{"formula": "substitutional P on the Ti site in amorphous Ti₄₂C₁₇N₄₁", "case": "averaged over the different sites", "xc": "RPBE on r2SCAN geometries", "remark": "not checked against measurements; a learned potential made the glass", "formation energy of the substitutional atom, bulk P and Ti references [eV]": 3.56}
{"formula": "substitutional Y on the Ti site in amorphous Ti₄₂C₁₇N₄₁", "case": "averaged over the different sites", "xc": "PBEsol on r2SCAN geometries", "remark": "not checked against measurements; a learned potential made the glass", "formation energy of the substitutional atom, bulk Y and Ti references [eV]": 1.27}